{"compound": "LiTi2Ta3N6", "space_group": "P63/mcm", "method": "DFT (r2SCAN)", "ρ [g/cm^3]": 10.30, "E_coh per atom [eV atom⁻¹]": 6.89, "density of states at the Fermi level [per eV per atom]": 0.056}
{"compound": "TbAgSe2", "space_group": "Pnma", "method": "hybrid DFT (HSE06)", "remark": "4f levels left out", "calculated energy gap [eV]": 2.7}
{"compound": "K2Os2O9", "space_group": "C2/c", "method": "hybrid DFT (HSE06)", "calculated minimum direct band gap [eV]": 2.95}
{"compound": "SrPd4B(10-11) slab", "space_group": "P6/mmm", "method": "DFT (r2SCAN)", "vacuum work function [eV]": 3.5}
{"compound": "Na20Ag3BiGe8Se28", "space_group": "P2", "method": "HSEsol", "calculated band-gap energy (incl. SOC) [eV]": 1.23, "ρ [g/cm^3]": 4.14, "energy above the convex hull of competing phases [meV per atom]": 31}
{"compound": "RbFe(CO3)(SeO3)", "space_group": "R3", "method": "r2SCAN+U+rVV10", "enthalpy of formation [eV atom⁻¹]": -1.5}
{"compound": "LiAl7O2N6", "space_group": "P2/m", "method": "DFT (r2SCAN)", "bulk elastic modulus [GPa]": 170}
{"compound": "Rb2CuVSe4", "space_group": "Fddd", "method": "r2SCAN+rVV10", "shear modulus [GPa]": 10, "Young's modulus [GPa]": 26}